Simulation summary

crystal; case; functional; remark; log10 of the reactive sticking coefficient at 300 °C
surface Ru(CO)4 splitting into Ru(CO)3 and CO, all adsorbed, on Ru/Si-terminated CsCl-type RuSi(110) precovered with 14.4 Si per nm²; in-plane cell area 0.97 nm²; harmonic transition-state theory on r2SCAN+rVV10//rev-vdW-DF2; "the same calculation in rev-vdW-DF2 missed its lab check on clean surfaces' barriers; may be too fast, as any rise to the separated fragments isn't counted"; 0.0